First-principles data

substitutional In on an Si site near the amorphous SiO2/amorphous InGaZnO4 interface, d = 2.1 Å from interface 2 into a-SiO2, local coordination 4 × O
functional: HISS
remark: one site in one model; includes a wider rearrangement of the stack; involves a charge at which the stack's own anions bond to each other; not converged with the cell's size; the same calculation in HSE06 missed its lab check
effective Hubbard correlation energy U of the defect at charge 0: -0.75 eV

N on O's site in amorphous Ga-Zn oxide (Ga:Zn = 1:2), at an O site originally bonded to Ga at 1.86 Å, Ga at 1.88 Å, Zn at 1.96 Å
functional: HSE06 (relaxed in HSE06)
remark: a learned potential made the glass; not checked against measurements, and a related check on crystals missed; one site in one model
effective electron–electron correlation energy U: 0.36 eV

O interstitial near the amorphous ZrO2/amorphous Al2O3 interface, a-Al2O3, 2.7 Å from interface 1, neighbours 1 Al + 1 O at q = +2, 2 Al + 1 Zr at q = -2
functional: HISS
remark: one site in one model; not converged with the cell's size; its depth differs with its charge; the same calculation in HSE06 missed its lab check
effective Hubbard correlation energy U of the defect at charge 0: 0.67 eV
effective Hubbard correlation energy U of the defect at charge -1: -0.06 eV

interstitial oxygen near the interface of SiO2 with Si0.75Ge0.25(001) pseudomorphically strained to Si, 3.7 Å from interface 2 on the a-SiO2 side, q = 0: 1 O + 1 Si neighbours, q = -2: 2 Si neighbours
functional: DFT-HSE06
remark: one site in one model; the defect moves or rebonds away from this site; its depth differs with its charge; this method missed its lab check
effective Hubbard correlation energy U of the defect at charge -1: 0.70 eV

gallium vacancy near the heterointerface of pseudomorphic Al0.25Ga0.75N grown on GaN(0001), 3.5 Å from interface 2 into the Al0.25Ga0.75N facing the N-polar (000-1) face of GaN, bonded to 4 N
functional: DFT-HSE06
remark: one site in one model; a broken-symmetry spin state; this method missed its lab check
effective Hubbard correlation energy U of the defect at charge 0: 0.72 eV

interstitial O near the interface of amorphous Al2O3 on amorphous SiO2, 2.0 Å into the amorphous Al2O3 from interface 1, bonded to 3 Al at charge +2, bonded to 4 Al at charge -2
functional: DFT-r2SCAN
remark: one site in one model; includes a wider rearrangement of the stack; the defect moves or rebonds away from this site; not converged with the cell's size; an unsure charge correction; the same calculation in HSE06 missed its lab check
effective Hubbard correlation energy U of the defect at charge -1: -0.52 eV

interstitial O near the interface of Al2O3 on cation-terminated In0.5Ga0.5As(001), 0.7 Å into the In0.5Ga0.5As from interface 2, the lower cation-terminated (001) face of In0.5Ga0.5As against Al2O3, bonded to 1 As + 1 In at charge +2, bonded to 1 Al + 1 Ga + 1 In at charge -2
functional: HISS
remark: one site in one model; includes a wider rearrangement of the stack; the defect moves or rebonds away from this site; not converged with the cell's size; a charge may be bound only by the small cell; its depth differs with its charge; the same calculation in HSE06 missed its lab check
effective Hubbard correlation energy U of the defect at charge -1: -0.96 eV

O at an interstitial site in amorphous In-Ga-Zn oxide (In:Ga:Zn = 3:1:1 at. ratio), site hosting a peroxo group at defect charge 0, one O having Zn and In neighbors at 1.99 and 2.18 Å respectively, its partner three In at 2.15, 2.24 and 2.64 Å
functional: DD-PBE0
remark: a learned potential made the glass; not checked against measurements, and a related check on crystals missed; a single hole may be bound too weakly; one site in one model; includes a lasting rearrangement of the glass
effective electron–electron correlation energy U: -1.09 eV

near-interface O vacancy in GeO2/Ge(001), d = 4.8 Å from interface 1 into a-GeO2, local coordination 2 × Ge
functional: DFT-HSE06
remark: one site in one model; this method missed its lab check
effective Hubbard correlation energy U of the defect at charge 0: 1.71 eV

an interstitial O2 molecule in amorphous In-Ga-Zn oxide (In:Ga:Zn = 2:1:2), mean over sites beside voids
functional: HSE06 (relaxed in HSE06)
remark: a learned potential made the glass; not checked against measurements, and a related check on crystals missed
effective electron–electron correlation energy U: 0.12 eV

interstitial C near the interface of amorphous Al2O3 on amorphous InGaZn4O7, 3.5 Å into the amorphous InGaZn4O7 from interface 2, bonded to 3 O at charge +4, bonded to 1 In + 2 O at charge +2
functional: DFT-r2SCAN
remark: one site in one model; includes a wider rearrangement of the stack; not converged with the cell's size; the same calculation in HSE06 missed its lab check
effective Hubbard correlation energy U of the defect at charge +3: -2.24 eV

interstitial H near the interface of amorphous Al2O3 on ZnO(11-20), 2.3 Å into ZnO from interface 1, charge +1 configuration bonded to 1 O, charge -1 configuration bonded to 2 Zn
functional: HISS
remark: one site in one model; the same calculation in HSE06 missed its lab check
effective Hubbard correlation energy U of the defect at charge 0: -3.96 eV